Simulation summary

Q: What does rev-vdW-DF2 give for rhombohedral cobalt(II) oxide in R3m (remark: has imaginary modes; open d shells are described poorly without a U)?
A: The minimum Co-Co distance is 3.122 Å, the d_min(Co-O) is 1.877 Å and the minimum O-O distance is 3.122 Å.

Task: estimate the r²SCAN result for the Σ17 (223)[1-10] symmetric tilt grain boundary in fluorite CoSi2 (remark: may include another fault beside the boundary; a lower structure may exist; may depend on the cell's size; the boundary is a wide layer).
Answer: shortest Co–Co interatomic distance 2.38 Å, closest Co-Si approach 2.20 Å and shortest Si–Si interatomic distance 2.30 Å

Task: estimate the r²SCAN result for the Σ9 (221) twin boundary in B20 CoSi (remark: r2SCAN probably overstates its magnetism).
Answer: minimum Co-Co distance 2.53 Å, minimum Co–Si interatomic distance 2.12 Å and minimum Si-Si distance 2.57 Å